Simulation summary

| formula | space group | system | method | remark | result |
|---|---|---|---|---|---|
| sapphire (Al2O3) | - | Re_{Al}, charge state +1, 3 unpaired electrons | r2SCAN + T-matrix | not checked against measurements; the defect's scattering is probably a little low; a weak resonance can come from the cell's size; leaves out scattering by the defect's spin or reorientation | resonance frequency for phonon scattering 4.1 THz |
| bare W(110) | - | MoO2Cl2 adsorbed on a full inhibitor layer of dichlorodimethylsilane (bound by SiMe2Cl2 → SiC2H6* + 2 Cl*; 2.0 per nm²), less one molecule per cell,, 1.48 nm² cell, gas at 10 Pa | transition-state theory on optB88-vdW//r2SCAN+rVV10 | not checked against measurements; with estimated vibrations | log₁₀ of the equilibrium fractional surface coverage of the undissociated molecule at 400 °C, reactions excluded 0.0 |
| bare C54-TiSi2(001) | - | O atom (bonded to C; O-C 1.15 Å; one of 3 alike) of intact adsorbed W(CO)6, coverage 0.64 per nm² | r2SCAN on r2SCAN+rVV10 geometries | the thin slab distorts; the surface is metastable, as it has a lower form; at best metastable, as a reacted form is lower | Bader charge on O in the ground state -1.14 e; peak-to-peak variation of the initial-state oxygen 1s shift among like atoms 0.46 eV |
| amorphous In-Ga oxide (In:Ga = 1:5) | - | O atom (bonded to 2 In and 2 Ga; 2.66 Å from the defect) at interstitial H (charge -1; as H on metal; nearest metals Ga at 1.7 Å, In at 2.3 Å, Ga at 2.5 Å, In at 2.8 Å and In at 3.1 Å) | r²SCAN | not checked against measurements; a learned potential made the glass; usually not the lowest form at this charge; without the cell's charged background, about 0.2 eV higher per unit of positive charge; with the core hole its sign may differ | initial-state O 1s core-level shift (CLS) from the mean O binding energy in the defect-free film 0.01 eV; O 1s binding energy shift in the initial-state approximation, relative to the same atom without the defect -0.40 eV |
| aqueous [Ta(C2H6O7P2)(OH)3(H2O)] | - | octahedral, singlet, ligand bound by 2 phosphoryl O, protonated at alcohol O and phosphoryl O ×2; ligand, in any protonation state: 1-hydroxyethane-1,1-diphosphonate | B3LYP-D4/C-PCM with 12 explicit outer waters | - | average bond distance between Ta and the phosphoryl O of the ligand 2.070 Å; Ta–O(H) bond length (avg.) 1.906 Å; average Ta–Ow bond distance 2.253 Å; number of hydrogen bonds accepted from the solute by outer-shell water molecules 7; number of H-bonds accepted from outer-shell waters 5 |
| β-Si3N4 | P63/m, #176 | V_{N}–Hf_{Si} pair, charge q = +1, host site N (CN 3, d(N–Si) = 1.73 Å) | r²SCAN | such values missed their lab check | initial-state N 1s core-level shift ΔEB with respect to the perfect crystal for the atom at 3.5 Å from the defect centre 0.67 eV |
| (001) surface of CuCl2 | - | reaction Cu* + Cl* + C2H6(g) → Cu(C2H5)* + HCl(g) at a top Cu atom (originally bonded to 4 Cl), A = 1.67 nm² per surface cell | rev-vdW-DF2//r2SCAN+rVV10 | not checked against measurements; a lower magnetic state may exist; a state may be metastable; an electron also moves, which the equation doesn't show; its electronic state is in doubt | reaction energy of ligand uptake 0.89 eV |
| GaN | - | Ga_{N}, N↑ − N↓ equivalent to 0 μB at q = +4 and 1 μB at q = +3 | HSE06 + one-dimensional multiphonon theory | one charge is never the lowest (negative U); from an extrapolated curve; other routes probably dominate; such values missed their lab check badly, and real capture can be far faster | direct NMP electron capture cross section, 300 K, charge state +4 5.8e-21 cm²; direct NMP electron capture cross section, 150 K, charge state +4 6.7e-22 cm²; direct NMP electron capture cross section, 450 K, charge state +4 5.3e-20 cm²; direct multiphonon electron capture coefficient at room temperature for the defect in charge state +4 1.5e-13 cm³/s; Eσ for electron capture near 300 K, initial charge state q = +4 0.12 eV |
| Co | Fm-3m, #225 | freestanding 0.69 nm thick membrane with (100) surface orientation, made, 4 ML, T = 300 K, I ∥ [011], atomic-sphere projection | PBEsol | a lower magnetic state may have been missed | ballistic conductance projected onto layer 1 from the top, normalized to the total 26.2 %; ballistic conductance projected onto layer 2 from the top, normalized to the total 23.8 % |
| bixbyite In2O3 | Ia-3 | S on O's site, neutral, 1e20 defects/cm³ | HSE06 (partly with r2SCAN force constants) + T-matrix and Boltzmann transport | the same calculation in r2SCAN missed its lab check | lattice thermal conductivity at room temperature with defect scattering from the mass difference only 12.7 W m-1 K-1; κL (300 K, defect IFC perturbation only) 11.7 W m-1 K-1 |
| alpha-quartz SiO2 | - | Sb_{Si}, charge 0, spin 1/2, about C1 symmetry, nucleus: Si with 4 O at 1.61 to 1.62 Å, 3.34 Å from the atom with the most spin | HSE06 | the isotropic part lacks core polarization | ²⁹Si HFC Axx (principal value of smallest magnitude) -12.9 MHz; ²⁹Si hyperfine parameter A2 (principal values ordered by magnitude) -12.9 MHz; largest-magnitude principal value of the ²⁹Si hyperfine tensor -15.9 MHz |
| the gas-phase protolysis HfCl4 + N2H4 → Hf(NH2NH)Cl3 + HCl | - | - | CCSD(T)//ωB97X-D3(BJ) | the same calculation in ωB97M-V missed its lab check on transition metals' reaction enthalpies | enthalpy change of the reaction at 298 K 14.2 kJ mol⁻¹ |
| amorphous mixed oxide of indium, gallium and zinc in the atomic proportions 4:1:1 | - | In atom (bonded to 6 O at 2.13 to 2.30 Å), defect-free, melt-quenched sample 2 | r²SCAN | such values missed their lab check, which had only other elements; a learned potential made the glass | nuclear quadrupole interaction constant C_Q(¹¹⁵In) 160 MHz; η (EFG) 0.60 |
| process GeH2Cl(g) + e⁻ → GeHCl(g) + H⁺(g) + 2e⁻ | - | - | PBE0-D3(BJ)//ωB97X-D3(BJ) | not checked against measurements | thermochemical reaction threshold ΔE(0 K) 15.55 eV |
| surface step MoBr4* + SiI3* → MoBr3* + SiBrI3* on the silicon-terminated (112) face of tetragonal MoSi2 | - | - | harmonic transition-state theory on rev-vdW-DF2 | this method missed its lab check on barriers; close to its periodic image, so may depend on the cell's size; the path may rise further; only an estimate, as no saddle converged | 200 °C forward rate constant per site at unit coverages, log10(k/s⁻¹) -4.3; 300 °C forward rate constant per site at unit coverages, log10(k/s⁻¹) -1.4; 400 °C forward rate constant per site at unit coverages, log10(k/s⁻¹) 0.7; log10 kb (s⁻¹ per site, unit coverages) at 300 °C -5.4 |
| a-InGaZnO4 | - | In atom (with a share of the trapped electrons; neighbours O at 2.15, 2.15, 2.22, 2.23 and 2.50 Å; nearest metal In at 2.98 Å; 2.0 Å from the defect) at an O vacancy holding one H (charge -1; as H on metal; the missing O was bonded to 2 Ga and 1 Zn; nearest metals In at 2.0 Å, In at 2.1 Å, In at 2.4 Å, Ga at 2.8 Å and Ga at 3.5 Å) | LAK ΔSCF on r2SCAN geometries | not checked against measurements; a learned potential made the glass; it may ionize in a larger cell; metals trap two of the electrons, and in HSE06 such forms are almost never as stable as charge +1; without the cell's charged background, about 0.2 eV higher per unit of positive charge | In 3d chemical shift in binding energy, referenced to the average of all In sites in the defect-free film -0.48 eV |
| initially bare Cu(100), then modified (added Cl: 3.9 per nm²) | - | recoil ejection of Cl from the surface, kick along the outward normal to the Cl atom, which has 4 Cl-Cu bonds to the surface and is outermost, 1.01 nm² cell at 0 K | r2SCAN molecular dynamics | this method missed its lab check on differences between elements' cohesive energies; the fragment may still share charge with the slab where its flight was stopped; from the kinematics of one elastic head-on hit from behind, so not a sputtering threshold | He ion energy at which the maximum energy transfer equals the threshold recoil energy 9.96 eV; Ne ion energy at which the maximum energy transfer equals the threshold recoil energy 3.93 eV; Ar ion energy at which the maximum energy transfer equals the threshold recoil energy 3.64 eV; Kr ion energy at which the maximum energy transfer equals the threshold recoil energy 4.35 eV; Xe ion energy at which the maximum energy transfer equals the threshold recoil energy 5.42 eV; knock-on threshold (incident electron energy) 55.6 keV |
| monoclinic P21/c ZrO2 with 6.25% cation-site La doping and 1.56% of O sites vacant for charge compensation | - | on a (001) polar-phase template at 0% epitaxial strain, in its own energetically favored orientation, one Zr30La2O63 quasirandom configuration | PBEsol | not checked against measurements | εr^S (static, mean) 21.4; out-of-plane static permittivity at fixed strain, long axis along the film normal and twofold axis in plane 17.9; average high-frequency dielectric constant ε∞ 5.30; ε_min^S (static, smallest principal value) 17.7; intermediate principal static dielectric constant at constant strain 22.9; maximum principal value of the clamped static dielectric tensor (constant strain) 23.7 |
| bare TiN(100) | - | reaction MoCp2H2 → MoH2(C5H5)* + C5H5* (MoCp2H2 = bis(cyclopentadienyl)dihydridomolybdenum), 1.16 nm² cell | RPBE//r2SCAN+rVV10 | not checked against measurements | reaction energy from the separated reactants to the adsorbed products 0.17 eV |
| aqueous [Au(NH3)(H2O)3]³⁺ | - | square planar, singlet | B3LYP-D4/C-PCM with no outer waters | - | highest vibrational wavenumber in the harmonic approximation 3702 1/cm |
| gas-phase dissociative electron attachment e⁻ + AlCl2(hfac) → AlCl2⁻ + hfac | - | hfac: hexafluoroacetylacetonato | ωB97M-V//ωB97X-D3(BJ) | not checked against measurements | thermochemical reaction threshold ΔE(0 K) 3.52 eV |
| double Sc-for-Ga substitution, as a pair, at the (10-10)-plane 180° domain wall in wurtzite GaN | - | {10-10} inversion domain boundary, IDB* structure, charge state q = 0, defect at (0.333, 0.667, 0) and (-0.333, 0.333, -0.5) in fractions of the nonpolar parent cell, defect coverage one per 99 Å² | r2SCAN+rVV10 | - | shortest bond distance around Sc at the energetically preferred domain-wall site 2.04 Å; Bader charge on Sc at the lowest-energy domain-wall site 1.89 e; d_min(Sc) in the preferred domain 2.05 Å; Bader charge on Sc in the energetically favored domain 1.89 e |
| Si(CH3)3 + H2O abstraction channel of the gas-phase SiH(CH3)3 + OH reaction | - | - | ωB97X-D3(BJ) | - | molar reaction entropy ΔrS at T = 298 K and p = 1 bar 11.0 J/(mol K); ΣZPE(products) − ΣZPE(reactants) 9.2 kJ mol⁻¹ |
| amorphous MoO3 with an OH density of 4.1 nm⁻², as a model of native Mo oxide | - | reaction [C2H5O]* + Hf(NMe2)4 → NMe2* + [C2H5O]Hf(NMe2)3 (Hf(NMe2)4 = tetrakis(dimethylamido)hafnium) at a full inhibitor layer of ethanol (bound by EtOH + OH* → C2H5O* + H2O; 3.4 per nm²), less one molecule per cell,, slab cell with a surface area of 1.46 nm² | rev-vdW-DF2//r2SCAN+rVV10 | not checked against measurements; a higher saddle may lie on the way; a structure isn't fully relaxed; from a constrained structure, not a true saddle; its electronic state is in doubt; one patch of a glass that a learned potential made | activation barrier relative to the adsorbed state 0.31 eV |